First-principles data

Task: estimate the PBEsol + Kubo-Greenwood result for random substitution of nitrogen by oxygen in trigonal Ta$_2$N (ditantalum nitride) (#164) (36% of N sites, equivalent to 12.1 per 100 total lattice sites, no thermal vibrations, isotropic average) (remark: not checked against measurements; the extrapolation to zero broadening is over 20% unsure; a cell changed shape, which a film might not allow).
Answer: ρ$_{res}$ 19.4 μΩ cm and residual electrical resistivity normalized by defect concentration 1.6 μΩ cm per % of sites

Task: estimate the LDA + Kubo-Greenwood on PBEsol geometries result for randomly distributed Zr vacancies in cubic Al$_3$Zr (zirconium trialuminide) (#221) (23% of Zr sites, equivalent to 5.8 per 100 total lattice sites, no thermal vibrations, isotropic average) (remark: not checked against measurements).
Answer: ρ$_{res}$ 84.9 μΩ cm and residual electrical resistivity normalized by defect concentration 15 μΩ cm per % of sites

Q: What does PBEsol + Kubo-Greenwood give for randomly placed P atoms on Si sites in MoSi2 (I4/mmm) (5.8 per 100 lattice sites, or 9% of the Si sites, atoms at rest, averaged over directions) (remark: not checked against measurements; over 15% unsure, as the sampled cells differ; the extrapolation to zero broadening is over 20% unsure; the host has few or slow carriers, so it may be off severalfold)?
A: The ρ$_{res}$ is 39.4 μΩ cm and the residual electrical resistivity normalized by defect concentration is 6.8 μΩ cm per % of sites.

Task: estimate the PBEsol + Kubo-Greenwood result for randomly distributed V vacancies in cubic V$_3$Si (trivanadium silicide) (#223) (8% of V sites, equivalent to 6.2 per 100 total lattice sites, no thermal vibrations, isotropic average) (remark: not checked against measurements).
Answer: ρ$_{res}$ 106 μΩ cm and residual electrical resistivity normalized by defect concentration 17 μΩ cm per % of sites

Q: What does r2SCAN + Kubo-Greenwood on PBEsol geometries give for randomly distributed N interstitials in cubic Rh (metallic rhodium) (#225) (c = 12.0/100 per lattice site, no phonons, direction-averaged) (remark: not checked against measurements)?
A: The ρ$_{res}$ is 25.8 μΩ cm and the residual electrical resistivity normalized by defect concentration is 2.1 μΩ cm per % of sites.

Task: estimate the PBEsol + Kubo-Greenwood result for non-crystalline Mo$_{48}$Si$_{12}$C$_{40}$ (melt-quench model, fixed atomic positions) (remark: the same calculation in r2SCAN missed its lab check on glasses; some light atoms bonded to each other; a learned potential made the glass).
Answer: electrical resistivity in the T → 0 limit 183 μΩ cm

Task: estimate the PBEsol + Kubo-Greenwood result for random substitution of silicon by nickel in cubic NiSi$_2$ (nickel disilicide) (#225) (18% of Si sites, equivalent to 12.1 per 100 total lattice sites, no thermal vibrations, isotropic average) (remark: not checked against measurements).
Answer: ρ$_{res}$ 65.4 μΩ cm and residual electrical resistivity normalized by defect concentration 5.4 μΩ cm per % of sites

Q: What does LDA + Kubo-Greenwood on PBEsol geometries give for non-crystalline RuAl (melt-quench model, fixed atomic positions) (remark: the same calculation in r2SCAN missed its lab check on glasses; one sample is partly crystalline; a learned potential made the glass)?
A: The electrical resistivity in the T → 0 limit is 198 μΩ cm.